DFT (PBEsol) predicts that Na2Rb2TeSe [Imma] has a conduction-band effective mass of 0.26 mₑ.

TASK predicts that PbTiAs2O8 [C2/m] (remark: doubtful) has a conduction-band effective mass of 1.42 mₑ.

HISS predicts that La3NbO7 [Pnma] (+2.4% biaxial strain in the (100) plane, other dimensions held) (remark: doubtful) has a conduction-band effective mass of 1.52 mₑ.

rVV10 gives C₆H₂Br₂N₂O [P2₁2₁2₁, No. 19] a conduction-band effective mass of 4.07 mₑ.

DFT-LDA gives CuBS₂ [P2₁, No. 4] (+1.5% strain along the [001] axis, no transverse cell relaxation) (remark: doubtful) a conduction-band effective mass of 1.02 mₑ.

DFT-LDA predicts that C₁₆H₂₈N₂O₂Hg [C2, No. 5] has a conduction-band effective mass of 7.35 mₑ.

optB88-vdW predicts that Nb₂Sn₃S₁₀ [C2/m, No. 12] (applied [010]–[100] shear of +4.5%) has a conduction-band effective mass of 0.96 mₑ.

HLE16 predicts that BaAl₂SnO₆ [R-3, No. 148] (with the lattice vectors of BaAl₂PbO₆) has a conduction-band effective mass of 0.58 mₑ.

WC gives Mg₂LuBiO₆ [R3, No. 146] a conduction-band effective mass of 0.41 mₑ.

DFT (PBEsol) gives aluminum selenide [Pna2₁, No. 33] (+1.6% strain along the [100] axis, no transverse cell relaxation) a conduction-band effective mass of 0.12 mₑ.

DFT (r2SCAN) predicts that Lu5N3O3 [Pmm2] has a conduction-band effective mass of 0.42 mₑ.

TASK predicts that LuScC₃N₆ [Cm, No. 8] has a conduction-band effective mass of 1.08 mₑ.

DFT (r2SCAN) predicts that Tl2CdGeS4 [I-42m] has a conduction-band effective mass of 0.44 mₑ.

N12 gives Pb₄GeS₄Se [R3m, No. 160] a conduction-band effective mass of 0.20 mₑ.

optPBE-vdW gives Cu₂HgSiS₂TeSe [P1, No. 1] (remark: doubtful: the gap is so narrow that the bands may be inverted) a conduction-band effective mass of 0.07 mₑ.

DFT (r2SCAN) predicts that TlNbO4 [P2/c] (on the lattice of InNbO4) has a conduction-band effective mass of 0.86 mₑ.